| crystal | space group | case | method | result |
|---|---|---|---|---|
| MnFePt3Ni3 | C2/m | - | TASK | DOS near E_F (about ±0.2 eV) 0.468 states/eV per atom; spin polarisation near the Fermi level -38.85 %; maximum atom-resolved spin moment 4.016 μ_B |
| HfZrIr2Co2Tl2 | P-4m2 | - | DFT (LDA) | DOS near E_F (about ±0.2 eV) 0.620 states/eV per atom; spin polarisation near the Fermi level 6.24 %; maximum atom-resolved spin moment 0.816 μ_B |
| Nb | Im-3m | -3% uniaxial strain along [001], other dimensions held | DFT-r2SCAN | DOS near E_F (about ±0.2 eV) 1.442 states/eV per atom; mean magnitude of the group velocity on the Fermi surface 5.831 10⁵ m/s; E_strain 12.97 meV/atom; uniaxial stress (tension positive) -8.145 GPa |
| NpPt | Cmcm | +2% biaxial strain in the (001) plane | optB88-vdW+SOC | DOS near E_F (about ±0.2 eV) 2.771 states/eV per atom; maximum atom-resolved spin moment 3.234 μ_B; maximum absolute local orbital moment 3.250 μ_B |